Simulation summary

## NH2 adsorbed on Ru(0001) precovered with 1.3 dmpd per nm², 1.59 nm² cell, dmpd: 2,4-dimethylpentadienyl
optB88-vdW//rev-vdW-DF2 results
remark: the same calculation in rev-vdW-DF2 missed its lab check on clean surfaces
reaction energy of formation from gaseous NH₃ and gaseous H₂: -0.60 eV

## oxygen vacancy containing a single hydrogen atom, low-density amorphous InGaZnO₄, 4.75 g/cc, mean over sites, Fermi level at the conduction band minimum, against ½O₂ and ½H₂
HISS results
remark: a learned potential made the glass; not checked against measurements; some of its traps are shallow in r2SCAN, and may ionise in a larger cell
formation energy in charge state -1: 4.12 eV

## V_Si near the interface of a pseudomorphic Si₀.₅Ge₀.₅ epilayer on Si(001), 0.7 Å into the Si from interface 1, at a site bonded to 1 Ge + 3 Si, Fermi level at the VBM of Si0.5Ge0.5, against Si
HSE results
remark: one site in one model; a nearby site is lower; a lower state of another sort isn't counted; not checked against measurements
defect formation energy in charge state 0: 3.84 eV

## one N atom replacing one O atom in amorphous Ga-Zn oxide (Ga:Zn atomic ratio 1:1), O site, pre-defect bonds 1.83/1.88 Å to Ga and 1.99 Å to Zn, E_F = E_C, vs. ½N₂ and ½O₂
DD-PBE0 results
remark: a learned potential made the glass; not checked against measurements, and a related check on crystals missed; a single hole may be bound too weakly; one site in one model
formation energy in charge state 0: 4.35 eV

## F occupying the oxygen site in amorphous 3:2:1 In-Ga-Zn oxide, mean over sites, Fermi level at the conduction band minimum, against ½F₂ and ½O₂
HSE06 (relaxed in HSE06) results
remark: a learned potential made the glass; not checked against measurements; some of its traps are shallow in r2SCAN, and may ionise in a larger cell
formation energy in charge state -1: 0.56 eV

## Cl_i in a-In-Ga-Zn-O (In:Ga:Zn = 1:1:2), mean across sites, E_F at CBM, reservoir ½Cl₂
HISS results
remark: a learned potential made the glass; not checked against measurements
formation energy in charge state -1: -1.53 eV

## Al(C₂H₅)Cl adsorbed on the Al/Sc-terminated Al₃Sc(111) surface
r²SCAN+rVV10//rev-vdW-DF2 results
remark: the same calculation in rev-vdW-DF2 missed its lab check
formation energy (reference phases: Al(s), CH₄(g), HCl(g), H₂(g)): -0.95 eV

## one added water molecule (whole or as two hydroxyls) in amorphous In-Zn oxide (In:Zn = 5:1), mean over sites beside voids, Fermi level at the conduction band minimum, against water vapour
r²SCAN results
remark: a learned potential made the glass; not checked against measurements, and a related check on crystals missed; without dispersion
formation energy (charge 0, as two hydroxyls): -1.43 eV
formation energy (charge 0, as a whole molecule): -0.76 eV

## SiCl₃ adsorbed on the Ni/Si-terminated NiSi(111) surface
rev-vdW-DF2 results
remark: this method missed its lab check
formation energy w.r.t. HCl(g) + SiH₄(g) + H₂(g): -3.54 eV

## CH₂CHCH₂ adsorbed on the Al/Ni-terminated NiAl(110) surface
r²SCAN+rVV10//rev-vdW-DF2 results
remark: the same calculation in rev-vdW-DF2 missed its lab check
reaction energy of formation from gaseous CH₄ and gaseous H₂: 3.13 eV

## Cl occupying the oxygen site in amorphous 4:1:1 In-Ga-Zn oxide, O site with Zn–O = 2.02 Å and In–O = 2.16, 2.16, 2.39 Å before defect formation, E_F = E_CBM, chemical potentials from ½Cl₂ and ½O₂
DD-PBE0 results
remark: a learned potential made the glass; not checked against measurements; one site in one model
formation energy in charge state +1: 1.39 eV
formation energy in charge state -1: 2.67 eV

## W(CH3)5 adsorbed on W(110)
rev-vdW-DF2 results
remark: this method missed its lab check; some starts fell apart, so it may be short-lived
E_form (ref. W(s), CH₄(g), H₂(g)): 2.39 eV